Calculated properties

According to DFT-HSE06, InAl2N3 (P3m1) (-1.5% biaxial strain in the (0001) plane) has a calculated smallest direct gap of 2.274 eV.